DFT results

## WO₃(001) (monoclinic, clean surface), ordered monolayer of the phosphonic acid C11H26NO3P (R-PO(OH)2 → RPO3H* + H*, R = 11-aminoundecyl, H* on a surface anion)
BEEF-vdW on rev-vdW-DF2 geometries results
remark: this kind of calculation missed its lab check; at one density or more, protons moved, so the layer isn't quite the equation's product
packing density with the lower energy per molecule (1.84 vs. 3.69): 1.84 molecules/nm²

## SnS₂-supported ZrSSe layer (Se-Zr-S bottom to top) in the registry halfway between AbC AbC and AbC BcA, sites lettered from the bottom, anions in capitals, strained to a common lattice
rev-vdW-DF2 results
remark: not checked against measurements
dipole potential step (upper vacuum relative to lower vacuum): 62.3 mV

## monoclinic ZrO₂(-111), starting from the bare surface, with 2 F put in place of O at 10.5 per nm², recoil ejection of ZrF from the surface, kick along the outward normal to the group ZrF as a whole with ligands that it shared with its neighbours, which has 3 Zr-O, 4 Zr-F and 1 F-Zr bonds to the surface and whose Zr lies 4.33 Å below the highest atom, 1.33 nm² cell at 0 K
r²SCAN molecular dynamics results
remark: not checked against measurements; may be off, as the trajectory didn't conserve energy well
estimated outward translational kinetic energy of emitted ZrF₂O far from the surface, given a recoil of 19.78 eV: 1.09 eV

## WBr₅(g) + 5 SiH(CH₃)₃(g) → W(s) + 5 SiBr(CH₃)₃(g) + (5/2) H₂(g)
rev-vdW-DF2 results
remark: this method missed its lab check, putting depositions too far uphill
electronic reaction energy ΔEr: -4.08 eV
Gibbs reaction energy at 200 °C, all gases at 1 bar each: -4.76 eV
Gibbs reaction energy at 300 °C, all gases at 1 bar each: -4.89 eV
Gibbs reaction energy at 400 °C, all gases at 1 bar each: -5.02 eV

## reaction AlBrI* → AlBr* + I* on D023-ZrAl3(110)
non-spin-polarized r²SCAN+rVV10//rev-vdW-DF2 in VASP results
remark: the same calculation in rev-vdW-DF2 missed its lab check; these minima needn't be the lowest
forward barrier height from the neighboring reactant-side minimum to the saddle point: 0.153 eV
ETS − E(local minimum just after the TS): 0.145 eV

## product complex of the gas-phase ligand exchange MoH2(EtCp)2 + SiH2Cl2 → MoH(EtCp)2Cl + SiH3Cl, singlet
PW6B95-D3(BJ)//ωB97X-D3(BJ) results
remark: not checked against measurements
enthalpy change from the free reactants at 298 K: -5.3 kJ mol⁻¹

## wurtzite AlN (space group P63mc), C on N's site next to Ti on Al's site, charge -1, spin 1/2, about Cs symmetry, nucleus: Ti with 1 C at 1.93 Å and 3 N at 2.02 to 2.10 Å, part of the defect and with the most spin
HSE06 results
remark: transition-metal guests' couplings missed their lab check; much of the isotropic part may be the PAW potential's error; the orbital term is left out, and may be large
⁴⁷Ti hyperfine matrix eigenvalue with the smallest absolute value: 22.9 MHz
intermediate-magnitude principal value of the ⁴⁷Ti hyperfine tensor: 25.6 MHz
largest-magnitude principal value of the ⁴⁷Ti hyperfine tensor: 70.3 MHz
core-polarization contribution to the ⁴⁷Ti isotropic hyperfine coupling: 52.7 MHz

## c-In₂O₃, As-for-O substitution (As(O)), charge +2, spin 1/2, about C1 symmetry, nucleus: In with 6 O at 2.10 to 2.24 Å, 3.27 Å from the atom with the most spin
PBEsol on HSE06 geometries results
remark: this charge is never the stable one
¹¹⁵In nuclear quadrupole coupling constant: 169 MHz
spin-up minus spin-down electron count in the atom's Voronoi cell: 0.003 electrons

## Pt_Si + H near the HfO₂/SiO₂/Si₀.₇₅Ge₀.₂₅(001) interface, Si₀.₇₅Ge₀.₂₅ pseudomorphically strained to Si, 3.1 Å into the Si0.75Ge0.25 from interface 1, the upper (001) face of Si0.75Ge0.25 against SiO2
r²SCAN results
remark: one site in one model; not checked against measurements
H passivation (binding) energy vs. interstitial H at 6.6 Å depth in Si₀.₇₅Ge₀.₂₅, EF − E_VBM = 0 in Si₀.₇₅Ge₀.₂₅, positive if bound: 1.18 eV
binding energy (positive if bound) relative to interstitial H 6.6 Å into the Si₀.₇₅Ge₀.₂₅, Fermi level at mid-gap of Si₀.₇₅Ge₀.₂₅: 1.68 eV
binding energy of H (positive for bound) referenced to the H interstitial 6.6 Å deep in Si₀.₇₅Ge₀.₂₅, EF at the conduction-band minimum of Si₀.₇₅Ge₀.₂₅: 1.45 eV

## orthorhombic (Pca2_1) Hf₀.₅Zr₀.₅O₂(001) ferroelectric capacitor with Ta-terminated TaN(111) electrodes at zero bias, 8 cation planes thick, ordered alloy, rock-salt TaN strained to fit the film, abrupt single-domain model, polarization counted from cubic fluorite, with 1/2 N added for each outermost cation at its top interface, polarized away from the top interface
spin-polarized r²SCAN+rVV10 on geometries relaxed without spin results
remark: not checked against measurements; an electrode reconstructed; an electrode reconstructed in the reference capacitor; includes any change in the interface's reconstruction
nitrogen addition energy measured from the stoichiometric interface, with an uncorrected N₂ reference at 0 K: -4.16 eV per N added

## α-cristobalite SiO₂(101) surface with 4.9 single silanol groups per nm², Sb atom (in BrHOSb; bonded to O and Br, and to O of the surface) of the adsorbed product of the step O-SbBr2* + H2O → O-SbBr(OH)* + HBr (earlier: SbBr3 binds at O-H and loses Br as HBr), coverage 0.61 per nm²
r²SCAN on r²SCAN+rVV10 geometries results
remark: the product may have lower forms
Sb Bader charge (ground state): 1.81 e

## clean Ta(110) surface, surface Ta atom (bonded to 10 Ta, and to 2 Cl and Ta of the adsorbate; level with the adsorbate-free surface's top heavy atom) beside reacted TaCl5 (split into Cl3Ta (on Ta) and 2 × Cl (on Ta)), coverage 0.81 per nm²
RPBE ΔSCF on r²SCAN+rVV10 geometries results
remark: its lab check passed, but had no case like this; other products may be lower
EB(Ta 4f7/2) (EF = 0, calibrated to one experimental line): 21.94 eV
ΔEB(Ta 4f7/2) relative to the substrate line: 0.37 eV